Simulation summary

Within r2SCAN, an In atom (bonded to 6 O at 2.07 to 2.62 Å) in a-In–Ga–Zn–O with cation ratio In:Ga:Zn = 2:2:1 (defect-free, melt-quenched sample 4) (remark: such values missed their lab check, which had only other elements; a learned potential made the glass) is found to have a ¹¹⁵In NMR quadrupolar coupling parameter C_Q of 206 MHz and a η (EFG) of 0.25.
polar orthorhombic (Pca21) HfO2 with Ce on 6.25% of the cation sites ((001) film at -2% biaxial strain, one quasi-random Hf30Ce2O64 cell, uniform polarization reversal with oxygen crossing the cation planes, through Pbcm) was studied in r2SCAN (remark: the same calculation in r2SCAN+rVV10 missed its lab check; real films switch at far lower fields), where its forward intrinsic coercive field (maximum-slope estimate from the switching path) equals 20.6 MV/cm and its E_c (intrinsic, max. path slope, backward) equals 20.5 MV/cm.